We ran rev-vdW-DF2//r²SCAN+rVV10 on the reaction MoCl4* + H2 → MoHCl3* + HCl on model SiOCH surface (methylated a-SiO2, 2.8 Si-CH3 and 1.4 OH per nm²) bearing O-MoCl4* formed from O-H* and MoCl5 with release of HCl (simulation cell cross-section 1.45 nm²) (remark: not checked against measurements; from a constrained structure, not a true saddle; one patch of a glass that a learned potential made; the reference surface relaxed to a lower form; the slab may have a lower form) and found that its reaction barrier from the adsorbed state is 0.81 eV and its apparent barrier (transition state vs. separated reactants) is 0.78 eV.

When one impact of a neutral 8 eV He atom on clean (100)-oriented tungsten surface (θ = 0° from the surface normal, impact parameters b1 = 1.16 Å and b2 = 1.63 Å (both top-layer W), T_slab = 0 K, depth = 0 at the topmost host atom, negative above) is calculated with r²SCAN molecular dynamics (remark: one trajectory, not a mean), the kinetic energy of the substrate at t = 85.3 fs is 0.25 eV.